DFT results

Within r2SCAN+rVV10, the potassium sodium silver chloride K4Na3AgCl8 in R-3m is found to have an electrons per atom (filled shells, K 3p) of 6.0, a band centre from the valence band top (filled shells, K 3p) of -12.15 eV, an electrons per atom (filled shells, Ag 4d) of 9.9, a band centre from the valence band top (filled shells, Ag 4d) of -1.28 eV, an electrons per atom (filled shells, Cl 3p) of 5.8 and a band centre from the valence band top (filled shells, Cl 3p) of -1.98 eV. C2H8Br2Si2 in Pbca was studied in r2SCAN+rVV10, where its electrons per atom (filled shells, Si 3p) equals 2.2, its electrons per atom (filled shells, C 2p) equals 3.5, its electrons per atom (filled shells, H 1s) equals 0.9, its band centre from the valence band top (filled shells, H 1s) equals -3.44 eV, its electrons per atom (filled shells, Br 4p) equals 5.4 and its band centre from the valence band top (filled shells, Br 4p) equals -1.33 eV. the gadolinium platinum aluminum silicide GdPt2AlSi in P4/nmm was studied in r2SCAN, where its electrons per atom (filled shells, Gd 5d) equals 2.1, its band centre from the Fermi level (filled shells, Gd 5d) equals -2.83 eV, its electrons per atom (filled shells, Gd 4f) equals 7.1, its band centre from the Fermi level (filled shells, Gd 4f) equals -5.41 eV, its electrons per atom (filled shells, Pt 5d) equals 9.0 and its band centre from the Fermi level (filled shells, Pt 5d) equals -4.20 eV. Within r2SCAN, Ba2AuIn in P4/mmm is found to have an electrons per atom (filled shells, In 5p) of 2.9 and a band centre from the Fermi level (filled shells, In 5p) of -0.96 eV.